When SSeW (P6̄m2) is calculated with r2SCAN+rVV10, the centroid of the W-projected phonon DOS is 172 1/cm, the centroid of the Se-projected phonon DOS is 207 1/cm and the centroid of the S-projected phonon DOS is 329 1/cm.

We ran r2SCAN on Be₂MgN₂ (P3̄m1) and found that its centroid of the Mg-projected phonon DOS is 346 1/cm, its centroid of the Be-projected phonon DOS is 648 1/cm and its centroid of the N-projected phonon DOS is 585 1/cm.

When O₂Pb (I4₁/amd) is calculated with r2SCAN, the mean vibrational frequency is 294 1/cm, the Debye temp. (from avg. phonon frequency) is 564 K, the largest phonon band gap is 125 1/cm, the zero-point energy (ZPE) is 54.6 meV atom⁻¹ and the specific heat at constant volume at 298 K is 0.255 J/g·K.

We ran r2SCAN on INaO₆Pb₂ (P2₁/c) and found that its centroid of the Na-projected phonon DOS is 209 1/cm, its centroid of the Pb-projected phonon DOS is 68 1/cm, its centroid of the I-projected phonon DOS is 265 1/cm and its centroid of the O-projected phonon DOS is 401 1/cm.